Computed values

| Formula | Space group | System | Theory | Result |
|---|---|---|---|---|
| GaAl4P2As3 | R3m | Cd_Ga center, 1 in 4 | DD-PBE0 | computed energy separation between the highest filled and lowest empty states 0.000 eV |
| YB6 | Pm-3m | Ba_Y center, 1 in 4 | HSE06 | electronic density of states near the Fermi level (within about 0.4 eV) 0.102 states/eV per atom |